Calculated properties

formula  system  functional  remark  isotropic ¹¹⁹Sn hyperfine coupling a [MHz]  axial ¹¹⁹Sn hyperfine coupling b (A∥ = a + 2b) [MHz]
rutile SnO2  missing Sn atom, charge -3, spin 1/2, about C1 symmetry, nucleus: Sn with 6 O at 1.94 to 2.10 Å, 4.74 Å from the atom with the most spin  DD-PBE0 on HSE06 geometries  the isotropic part lacks core polarization  12.3  -1.07
Si  complex of a Sn substitutional and a Zn substitutional, charge -1, spin 1/2, about C3v symmetry, nucleus: Sn with 3 Si at 2.53 to 2.54 Å and 1 Zn at 2.66 Å, part of the defect and with the most spin  HSE06  the isotropic part lacks core polarization  -1482  -324